Calculated properties

second intermediate in the aqueous cleavage of the Si-Si bond of Si(SiH3)2(OH)-SiH3 (a cluster model of silicon) by F⁻, 1 further explicit water, etchant at 1 mol/L, associative path; at this point: with the bond broken and a new group on the center; B3LYP-D4/C-PCM; Si-Si distance (bond to the leaving group) 4.056 Å; Si-F distance (new bond) 1.648 Å; angle between the new bond and the bond to the leaving group 105 degrees
a-InZnO (In:Zn = 1:2), In atom (neighbours O at 2.07, 2.12, 2.17 and 2.17 Å; nearest metal Zn at 3.09 Å; 1.96 Å from the defect) at an O vacancy (charge +1; the missing O was bonded to 4 In; nearest metals In at 1.9 Å, In at 2.0 Å, In at 2.5 Å, Zn at 2.9 Å and In at 3.0 Å); HSE06 on r2SCAN geometries (remark: not checked against measurements; a learned potential made the glass; it may ionize in a larger cell; this method's Ga and In couplings were 30 to 70% too small in two measured radicals; the isotropic part lacks core polarization; this form is never the stable one in HSE06); isotropic ¹¹⁵In hyperfine coupling 767 MHz; principal ¹¹⁵In hyperfine value (smallest in size) 737 MHz; principal ¹¹⁵In hyperfine value (middle in size) 742 MHz; principal ¹¹⁵In hyperfine value (largest in size) 822 MHz
amorphous Ti42C17N41 with one Ti atom replaced by Pt, mean over sites; PBEsol on r2SCAN geometries (remark: not checked against measurements; a learned potential made the glass; some hops differ from the host atom's; some hops don't start from their lowest state; sites were chosen for an easy hop of the host's atom); binding energy to a neighbouring Ti vacancy (positive if they attract) -0.12 eV; activation energy of the vacancy hop relative to Ti's own (barrier difference less binding) -0.51 eV
4H-SiC (P63mc), vanadium (V, which isn't a vacancy) on Si's site next to interstitial H, 4H polytype, charge +1, C1 but nearly Cs symmetry, local vibrational mode: the highest of 2, mainly a stretch of C-H; PBEsol at r2SCAN's lattice (remark: rough, as the stretch pulls hard on its neighbours); harmonic wavenumber 2838 cm-1
wurtzite GaN with Zn on 8.33% of the cation sites and Si on 8.33% of the cation sites, stress-free, one quasi-random Ga40Zn4Si4N48 cell, uniform polarization reversal through the layered hexagonal structure; GGA-PBEsol (remark: not checked against measurements); switching barrier 433.4 meV per formula unit; energy of the reversed state relative to the start, with the dopants left in place 0.6 meV per formula unit; spontaneous polarization (half the charge switched along c) 135.3 μC/cm²
HfO2 (Pca2₁) doped with Si at 3.12% of the cation sublattice, stress-free, one quasi-random Hf31SiO64 cell, single domain, axis 1 the long one and 3 along the polarization as counted from fluorite; r2SCAN+rVV10 (remark: not checked against measurements); piezoelectric constant d33 -2.1 pm/V; piezoelectric constant d31 -4.5 pm/V; piezoelectric constant d32 -1.7 pm/V; piezoelectric constant d15 -4.8 pm/V; piezoelectric constant d24 11.6 pm/V; piezoelectric constant d33,f of a clamped film (along c) -3.74 pm/V
OH-terminated α-cristobalite SiO2(101) bearing 4.9 single Si–OH groups per square nanometer, C atom (in a molecule with no bond to the surface; bonded to 2 H and 2 C; C-C 1.52 Å) of intact adsorbed butanal, coverage 0.61 per nm²; PBEsol ΔSCF on r2SCAN+rVV10 geometries (remark: its lab check passed, but had no case like this; at best metastable, as a reacted form is lower); core-level C 1s binding energy (from the vacuum level of the adsorbate-free surface, calibrated to one measured line) 290.77 eV
fluorine-terminated m-HfO2(-111) with a F surface density of 18.3 nm⁻², reaction Hf(PMe3)* + 4 F* → Hf vacancy + HfF4(PMe3)(g) at a top Hf atom (originally bonded to already come out onto the surface, 6.3 Å from its site, and has 6 F), in a rebuilt form of the surface, 1.31 nm² cell; RPBE//r2SCAN+rVV10 (remark: not checked against measurements; a state may be metastable; the surface has many rebuilt forms, and lower ones may exist; the surface is metastable, as it has a lower form); desorption energy of the etch product 0.81 eV
interstitial H2 in amorphous InGaZnO_x (In:Ga:Zn = 10:1:1), Fermi level at the conduction band minimum, against H2 gas; DD-PBE0 (remark: a learned potential made the glass; not checked against measurements); standard deviation over sites beside voids of the formation energy (charge 0, where H2 stays whole) 0.16 eV
gas-phase ligand exchange Rh(acac)(cod) + Si2H6 → RhH(cod) + CH3C(O)CHC(CH3)OSiH2SiH3, acac: acetylacetonate, cod: 1,5-cyclooctadiene; ωB97X-D3(BJ); Rh-O distance (reacting bond in the first reactant) 2.05 Å; Rh-O Mayer bond order (reacting bond in the first reactant) 0.70; Hirshfeld charge on the Rh in the first reactant 0.34 e; Si-H distance (reacting bond in the second reactant) 1.49 Å; Si-H Mayer bond order (reacting bond in the second reactant) 0.95; Hirshfeld charge on the Si at the reaction site in the second reactant 0.2 e
the gas-phase dissociation CH2OMe → CH3OCH + H, parent molecule: methoxymethyl radical; B2GP-PLYP-D3(BJ)//ωB97X-D3(BJ) (remark: not checked against measurements); bond dissociation energy at 0 K 3.46 eV
solid Al(iPr-guan)2H, molecular crystal, space group P21/c, 4 formula units per primitive cell; PBE0-D4//rev-vdW-DF2 (remark: the same calculation in rev-vdW-DF2 missed its lab check on differences between like compounds); static sublimation energy (no vibrations) 110.0 kJ/mol; sublimation enthalpy at 298 K (estimated as the static energy minus 2RT) 105.1 kJ/mol; D4 dispersion part of the static sublimation energy 129.6 kJ/mol
a-In–Ga–Zn–O with cation ratio In:Ga:Zn = 2:2:1, Zn atom (bonded to 5 O at 1.97 to 2.34 Å), defect-free, quenched sample 1; r2SCAN with semicore states (remark: such values missed their lab check; a learned potential made the glass; the sign means little, as η is near 1); quadrupole coupling C_Q of ⁶⁷Zn 18.6 MHz
ZnO (P63mc) at a doping level of 1.2×10²¹ cm⁻³ (2.78% substitution of Zn by Al), periodic array of neutral dopants, at the undoped r2SCAN lattice, no spin-orbit coupling; r²SCAN (remark: the same calculation in HSE06 missed its lab check); optical effective mass along c (undoped host with as many electrons in rigid bands) 0.457 m_e; optical effective mass perpendicular to c (undoped host with as many electrons in rigid bands) 0.477 m_e
reaction CH3C(CH)CH2* + O* → CH3C(CH)CH* + OH* on the Mo(110) surface; r2SCAN+rVV10//rev-vdW-DF2 (remark: not checked against measurements); reaction energy (each species adsorbed separately) 0.66 eV
B2 ZrRu (Pm-3m), r2SCAN structure; r2SCAN + SOC + Boltzmann transport with a constant mean free path (remark: the same calculation in r2SCAN missed its lab check); apparent carrier density from the size of the mean Hall coefficient at 295 K 2.34 ×10²² cm⁻³; Hall mobility at 295 K per nm of mean free path 1.52 cm²/(V s)
a-InGaZnO4 cooled at a rate of 270 × 10¹² K/s, H atom (neighbours Zn at 1.79 Å (which has 4 O); nearest O at 2.00 and 2.31 Å) with the most spin in its sphere at interstitial H (charge 0; as H on metal; nearest metals Zn at 1.8 Å, Ga at 2.3 Å, Zn at 2.4 Å, Ga at 2.5 Å and Ga at 3.3 Å); HSE06 on r2SCAN geometries (remark: a learned potential made the glass; the structure isn't a minimum in HSE06; this form is never the stable one in HSE06); net s spin on the atom (in its PAW sphere) 0.277 electrons
adsorbate-free (111) surface of CoSi2 with Si/Co/Si as its top three atomic layers, surface Si atom (bonded to 3 Co and 2 Si, and to B of the adsorbate; level with the adsorbate-free surface's top heavy atom) beside reacted B2H6 (split into B2H5 (on Co and Si) and H (on Co)), coverage 0.91 per nm²; RPBE ΔSCF on r2SCAN+rVV10 geometries (remark: its lab check passed, but had no case like this; other products may be lower); core-level Si 2p3/2 binding energy (from the Fermi level, calibrated to one measured line) 98.97 eV; core-level Si 2p3/2 binding-energy shift (relative to the substrate's own line) -0.53 eV
freestanding (111)-oriented Hf0.5Zr0.5O2 thin film 3 cation layers thick, cut from the ferroelectric orthorhombic Pca2_1 phase, polar axis c, Hf and Zr in alternate planes, 1×2 cell, with 1 × (O²⁻ added on the positive face and O²⁻ taken off on the negative face) per 91 Å² cell; one-shot HSE06 on r2SCAN+rVV10 orbitals and geometries (remark: this method missed its lab check; the k-mesh can miss a band edge); ionisation energy (from the bulk band edge, polarization's positive face) 8.07 eV; ionisation energy (from the bulk band edge, polarization's negative face) 7.91 eV
gas-phase dissociation isoprene → CH3CCH2 + C2H3, parent molecule: 2-methyl-1,3-butadiene; r2SCAN-D4//ωB97X-D3(BJ) (remark: not checked against measurements); bond dissociation energy at 0 K 4.44 eV
a-Al2O3 slab with 7.2 surface OH per nm², reaction O-H* + Ru(dmbd)(CO)3 → O-Ru(CO)3(dmbd·H)* (Ru(dmbd)(CO)3 = tricarbonyl(2,3-dimethylbutadiene)ruthenium), 1.11 nm² cell, gas at 10 Pa; transition-state theory on rev-vdW-DF2//r2SCAN+rVV10 (remark: this method missed its lab check on sticking probabilities; a lower path may exist; one patch of a glass that a learned potential made; the product can fall back, so it assumes a further step that takes 1 s; the slab has a lower form; with estimated vibrations); log10 of the net rate per site in s⁻¹, ignoring competing reactions (150 °C) -12.8; log10 of the net rate per site in s⁻¹, ignoring competing reactions (250 °C) -13.2; log10 of the net rate per site in s⁻¹, ignoring competing reactions (350 °C) -13.4; log10 of the net rate per site in s⁻¹, ignoring competing reactions (450 °C) -13.6
gas-phase conversion of RhF6 to Rh(NH2NH)F5 via protonolysis by N2H4 with release of HF; ωB97X-D3(BJ); Rh-F distance (reacting bond in the first reactant) 1.81 Å; Rh-F Mayer bond order (reacting bond in the first reactant) 0.90; Hirshfeld charge on the Rh in the first reactant 1.05 e; H-N distance (reacting bond in the second reactant) 1.02 Å; H-N Mayer bond order (reacting bond in the second reactant) 0.99
an isolated pair of neutral He and Ge atoms, lowest electronic state found, classical scattering by the repulsive part of the potential, by centre-of-mass energy; scalar-relativistic PBE0 (remark: not checked against measurements); momentum-transfer cross section (at 100 eV) 1.34 Å²; momentum-transfer cross section (at 300 eV) 0.635 Å²; momentum-transfer cross section (at 1000 eV) 0.240 Å²; momentum-transfer cross section (at 3000 eV) 0.0871 Å²
AlN(10-10) with 1 ML NH2 atop surface Al and 1 ML H atop surface N (one per site), band of the free N-H stretch of hydrogen-bonded NH2 bonded to Al (one mode per cell) at the reacting site after the step N-H* + HfCl4 → N-HfCl3* + HCl, 0.9 nm² cell; GGA-PBEsol (remark: not checked against measurements; the product may have lower forms); infrared intensity (per cell, field normal to the surface) 0.3 km/mol